r2SCAN+rVV10 run on Na₂SbAsSe₄ (space group P1) finished: formation energy = -0.69 eV/atom